Computed values

formula, system, functional, remark, net reaction energy per atom removed [eV]
amorphous AlF3 (a-AlF3), "reaction Al* + 3 F* + PMe3(g) → Al vacancy + AlF3(PMe3)(g) at a top Al atom (originally bonded to 5 F), lateral cell area of 1.39 nm²", RPBE//r2SCAN+rVV10, not checked against measurements; one site of one small amorphous model, 1.12